DFT results

a-InGaZnO$_4$ (low density, 5.53 g/cc), O atom (bonded to 1 In, 1 Ga and 2 Zn; 3.34 Å from the defect) at interstitial H (charge +1; as a hydroxyl; nearest metals In at 2.6 Å, In at 2.6 Å, Ga at 2.8 Å, Zn at 3.1 Å and In at 3.1 Å) | r2SCAN meta-GGA (remark: not checked against measurements; a learned potential made the glass; includes a lasting rearrangement of the glass; without the cell's charged background, about 0.2 eV higher per unit of positive charge; with the core hole its sign may differ) | initial-state ΔBE(O 1s) vs. the O mean in the defect-free film: 0.31 eV | defect-induced initial-state shift in the O 1s binding energy of the same atom: -0.01 eV